[ωB97X-D3(BJ)] gaseous NiH(dmamp)⁻, doublet, anion of: (1-dimethylamino-2-methyl-2-propoxo)hydridonickel: Ni-H distance (center to ligand) = 1.591 Å, Ni-O distance = 1.963 Å, Ni-N distance = 2.194 Å, H-Ni-N angle = 108 degrees, H-Ni-O angle = 168 degrees, N-Ni-O angle = 84 degrees
[PBEsol on HSE06 geometries] α-Al₂O₃, molybdenum interstitial defect (Moᵢ), charge +1, spin 1/2, about Ci symmetry, nucleus: Al with 6 O at 1.80 to 2.17 Å and 1 Mo at 2.26 Å, 2.26 Å from the atom with the most spin, mean of 2 alike: quadrupole coupling eQVzz/h of ²⁷Al = -10.9 MHz, net spin on the atom (in its Voronoi cell) = 0.004 electrons
[r²SCAN molecular dynamics] initially clean Ru(0001) carrying 15.9 O per square nanometre, one impact of a neutral 25 eV Ar atom, incident along the normal, on a line that passes 0.79 Å from O 1.2 Å above the top and 0.77 Å from Ru at the top, slab at 0 K (remark: one trajectory, not a mean): kinetic energy of the atoms that stay (at the run's end, after 487 fs) = 6.31 eV, gain in potential energy (at the run's end, after 487 fs) = 6.35 eV, energy carried off by the damping that stands for the surrounding solid (at the run's end, after 487 fs) = 8.38 eV
[LAK on r²SCAN geometries] amorphous ternary oxide containing indium and gallium in a mole ratio of 1 to 2, O atom (of those within 4 Å) whose 1s level changes most at an O vacancy holding one H (charge -1; with two electrons trapped on metals) (remark: such values missed their lab check; a learned potential made the glass; some sites may ionize in a larger cell; some sites aren't minima in HSE06; some sites include a lasting rearrangement of the glass; most sites are probably less stable than at charge +1): size of the quadrupole coupling C_Q of ¹⁷O (mean over 25 sites) = 4.30 MHz, size of the quadrupole coupling C_Q of ¹⁷O (lowest of 25 sites) = 1.90 MHz, size of the quadrupole coupling C_Q of ¹⁷O (highest of 25 sites) = 5.85 MHz, scatter (1σ) of the size of the quadrupole coupling C_Q of ¹⁷O (over 25 sites) = 1.14 MHz, size of the quadrupole coupling C_Q of ¹⁷O (mean over the 5 sites where it's bonded to 3 Ga) = 4.90 MHz, size of the quadrupole coupling C_Q of ¹⁷O (mean over the 6 sites where it's bonded to 2 In and 1 Ga) = 4.49 MHz
[ωB97M-V/SMD//B3LYP-D4] first transition state in the aqueous cleavage of the Si-O bond of Si(C(CH3)3)(CH3)2-OSiH3 (a cluster model of a silylated oxide or low-k film) by OH⁻, 3 further explicit waters, etchant at 1 mol/L, associative path; at this point: Si-O forms: Si-O Wiberg bond order (bond to the leaving group) = 0.57, intrinsic atomic orbital charge on the central Si = 1.49 e, intrinsic atomic orbital charge on the leaving O = -1.03 e, Si-O Wiberg bond order (forming bond) = 0.21
[rev-vdW-DF2] β-Si₃N₄(101̄0) functionalized with NH₂ at 4.5/nm² and NH at 4.5/nm², band of the antisymmetric N-H stretch of hydrogen-bonded NH2 bonded to Si (one mode per cell) at the reacting site after the step N-H* + HfCl4 → N-HfCl3* + HCl, 1.3 nm² cell (remark: the product may have lower forms): mean length of the stretching bonds = 1.025 Å
[r²SCAN] amorphous In₂O₃, In atom (bonded to 6 O; 3.56 Å from the defect) at an O vacancy (charge +2; the missing O was bonded to 3 In; nearest metals In at 2.3 Å, In at 2.3 Å, In at 2.6 Å, In at 3.0 Å and In at 3.5 Å) (remark: not checked against measurements; a learned potential made the glass; includes a lasting rearrangement of the glass; without the cell's charged background, about 0.2 eV higher per unit of positive charge; with the core hole its sign may differ): initial-state In 1s binding-energy shift (relative to its element's mean in the defect-free film) = 0.14 eV, initial-state In 1s binding-energy shift (relative to the same atom without the defect) = 0.06 eV
[r²SCAN+rVV10] dimethylamine (DMA) on clean Ni(100), coverage 1.04 per nm², intact (remark: this method missed its lab check): adsorption energy (negative if bound) = -1.55 eV
[r²SCAN] a Ga vacancy near the interface of pseudomorphic In0.5Ga0.5As on InP(001), 8.1 Å into the In0.5Ga0.5As from interface 1, at a site bonded to 4 As (remark: one site in one model; a broken-symmetry spin state; the same calculation in HSE06 missed its lab check): effective correlation energy U (charge -2) = 0.33 eV
[optB86b-vdW] bilayer MoSSe in AbA/AbA stacking with the S planes facing (bottom layer Se-Mo-S, top layer S-Mo-Se, read upward), at +2% biaxial strain, sites lettered from the bottom, anions in capitals (remark: not checked against measurements; sensitive to the choice of valence shells): energy relative to AbA BcB stacking = 81.58 meV per unit cell, interlayer spacing between the facing atomic planes = 3.624 Å
[r²SCAN with half a core hole] amorphous In-Ga-Zn-O (In:Ga:Zn = 2:1:1), O atom (neighbours Zn at 1.92 Å (which has 4 O), In at 2.04 Å (5 O), In at 2.07 Å (6 O), Ga at 2.33 Å (5 O)), defect-free, quenched sample 6, 1 eV broadening, energy scale calibrated to ZnO's measured peak (remark: not checked against measurements; a learned potential made the glass): peak cross-section of the O K-edge absorption (1st of 4 peaks) = 0.97 Mb, peak cross-section of the O K-edge absorption (2nd of 4 peaks) = 1.00 Mb, peak cross-section of the O K-edge absorption (3rd of 4 peaks) = 0.84 Mb, peak cross-section of the O K-edge absorption (4th of 4 peaks) = 0.54 Mb
[r²SCAN ΔSCF] α-SnO [P4/nmm], hydrogen–nitrogen defect pair (Hᵢ–N_O), charge 0, atom: Sn with 1 N at 2.18 Å and 3 O at 2.18 to 2.28 Å, 2.2 Å from the defect (remark: such values missed their lab check, which had only other elements): core-level Sn 3d binding-energy shift (relative to the perfect crystal) = -0.26 eV, initial-state part of the Sn 3d shift (relative to the perfect crystal) = -0.19 eV, final-state (screening) part of the Sn 3d shift (relative to the perfect crystal) = -0.07 eV
[ωB97M(2) with measured sublimation enthalpies and rev-vdW-DF2's formation energy of the solid] reaction Co(iPr-dad)2(g) + SiH3N(CH3)2(g) → CoSi(s) + iPr-dad(g) + CH3CH(CH3)NCCHNC(CH3)CH3(g) + CH3NCH2(g) + 3 H2(g), iPr-dad: 1,4-diisopropyl-1,4-diazabutadiene (remark: the same calculation in ωB97M-V missed its lab check): reaction enthalpy at 298 K = 2.29 eV
[r²SCAN] undercoordinated C site (three Si neighbors, one dangling bond) to which F has been added near the boundary between SiO₂ and the polar planes of 4H-SiC (model 2), 0.9 Å into the 4H-SiC from interface 2, the C face, (000-1), of 4H-SiC against SiO2 (remark: one site in one model; the site was built around H, so may be tight; a lower structure may be missing; not checked against measurements): binding energy (positive if bound) relative to a free F atom (charge 0 before and after) = 3.60 eV, binding energy (positive if bound) relative to a free F atom (Fermi level at the VBM of 4H-SiC) = 3.60 eV, binding energy (positive if bound) relative to a free F atom (Fermi level at mid-gap of 4H-SiC) = 3.60 eV, binding energy (positive if bound) relative to a free F atom (Fermi level at the CBM of 4H-SiC) = 2.32 eV
[HSE06 on r²SCAN geometries] amorphous Ga₂O₃, O atom (bonded to 3 Ga at 1.85 to 1.95 Å) (the 2nd highest in coupling of 4 such), defect-free, quenched sample 7 (remark: such values missed their lab check; a learned potential made the glass): quadrupole coupling C_Q of ¹⁷O = 5.75 MHz
[RPBE//r²SCAN+rVV10] rearranged form of fluorinated hexagonal La₂O₃(0001), with F, after replacing 2.5 O per nm² by 2 F each, reaction O(surface) + F2(g) → 2 F(surface) + 1/2 O2(g), 1.20 nm² cell (remark: not checked against measurements; a rebuilt layer, which a real surface needn't reach): mean reaction energy (from zero up to this coverage) = -4.64 eV
[HSE06 on r²SCAN+rVV10 geometries] γ-InSe (R3m) doped with Cl on 6.25% of the Se sites (1.1×10²¹ cm⁻³), bulk layered crystal, periodic array of neutral dopants, site beside 3 In (in its layer's upper half, along z), at the undoped r2SCAN+rVV10 lattice, no spin-orbit coupling (remark: not checked against measurements; unreliable, as the coarse k-mesh may polarize the carriers falsely): spin splitting of the valence band edge (minority minus majority) = 0.024 eV
[r²SCAN] 4H-SiC [P63mc], B on Si's site next to Mg on Si's site, 4H polytype, charge -1, C1 symmetry, local vibrational mode: the 2nd highest of 3, in a phonon gap (remark: its lab check passed, but had no case like this; the ground state's spin is unsure): harmonic wavenumber = 672 cm-1, harmonic wavenumber (¹⁰B in place of ¹¹B at the defect's B) = 677 cm-1
[HSE] monoclinic HfO₂ [P2₁/c], indium–fluorine defect pair (InHf–FO), charge -1, spin 1/2, on the O site with 3 Hf at a mean 2.08 Å, about C1 symmetry, nucleus: Hf with 7 O at 2.06 to 2.24 Å, 4.01 Å from the atom with the most spin (remark: this charge is never the stable one; the isotropic part lacks core polarization): principal ¹⁷⁷Hf hyperfine value (smallest in size) = 7.11 MHz, principal ¹⁷⁷Hf hyperfine value (middle in size) = 7.64 MHz, principal ¹⁷⁷Hf hyperfine value (largest in size) = 9.55 MHz
[r²SCAN on HSE06 geometries] cassiterite (SnO₂), nitrogen–aluminum defect pair (NO–AlSn), charge -1, spin 1/2, about C2v symmetry: net spin on all the Al atoms = -0.01 electrons, net spin on all the N atoms = 0.92 electrons, net spin on all the O atoms = 0.10 electrons, net spin on all the Sn atoms = -0.01 electrons
[PBEsol on HSE06 geometries] low quartz (SiO₂), copper–carbon defect pair (Cuᵢ–C_O), charge +2, spin 1/2, about C1 symmetry, nucleus: Cu with 2 O at 1.86 to 1.89 Å and 1 C at 2.11 Å, part of the defect, 2.11 Å from the atom with the most spin (remark: not checked against measurements; may be spin-contaminated): quadrupole coupling eQVzz/h of ⁶³Cu = 62.1 MHz
[PBEsol + non-self-consistent spin-orbit coupling on rescaled r²SCAN geometries] Ta₂Si [I4/mcm], free-standing [100] nanowire (d = 0.83 nm), 21 atoms per repeat, as Ta14Si7, 300 K, current along the wire (remark: not checked against measurements; functionals differ widely on its moments): ballistic conductance = 1.93 G₀, ballistic conductance per cross-sectional area = 0.277 ×10¹⁵ S/m², ratio to the bulk's ballistic conductance per area = 1.08, ratio to the bulk's conductivity (at the same constant relaxation time) = 0.607
[RPBE] diffusive transport of sulfur in the bulk of molybdenum (remark: the same calculation in r2SCAN missed its lab check): migration barrier of the S interstitial or interstitialcy = 0.25 eV
[PBEsol on r²SCAN+rVV10 geometries] parallel-plate capacitor of wurtzite-type AlN(0001) with both Pt(111) plates grounded, 8 cation planes thick, fcc Pt strained to fit the film, single domain, with 1/3 O added for each outermost cation at its top interface, polarized away from the top interface (remark: not checked against measurements; an electrode reconstructed; an interface reacted; an electrode reconstructed in the reference capacitor): shift of the top interface's electron barrier from the stoichiometric interface's = -0.15 eV